DFT results

| Compound | Case | Method | Remark | Shortest Al-Mo distance (adsorbate Al, surface Mo) [Å] | Shortest C-Mo distance (adsorbate C, surface Mo) [Å] | Longest Al-C bond length in the adsorbate [Å] | Al-H bond length of the adsorbed species [Å] |
|---|---|---|---|---|---|---|---|
| Al(CH3)3 adsorbed on Mo(110) precovered with 6.2 O per nm² | 1.12 nm² cell | rev-vdW-DF2 | an adsorbed state may be short-lived | 2.74 | 2.40 | 2.26 | 2.00 |